Calculated properties

PBEsol gives the (010) surface of GeS2 (space group Fdd2) (15.0 Å film) a CBM depth below vacuum of 4.50 eV.
HSE06 predicts that the (100) surface of MnZn2N3 (space group Cmc21) (9.4 Å film) (remark: not the ground state; doubtful: this k-mesh is coarse for a metal) has a CBM depth below vacuum of 4.19 eV.
r2SCAN+rVV10 gives O3 V1 Zn1(010) (space group Cmcm) (10.2 Å film) a CBM depth below vacuum of 4.29 eV.
HSE06 predicts that F3 K1 Li2(100) (space group I4/mmm) (3.8 Å film) has a CBM depth below vacuum of 0.92 eV.
HISS predicts that In1 O3 Ta1(100) (space group C2/m) (9.5 Å film) has a CBM depth below vacuum of 4.15 eV.
r2SCAN gives S5 Sc4 Se1(010) (space group C2/m) (7.4 Å film) a CBM depth below vacuum of 4.51 eV.
HSE06 gives Ca1 Hf1 La2 O6(010) (space group P21/c) (9.0 Å film) a CBM depth below vacuum of 1.74 eV.
HSEsol gives a sheet of Hf4TiSSe9 (space group Cm) (1 layer) a CBM depth below vacuum of 5.14 eV.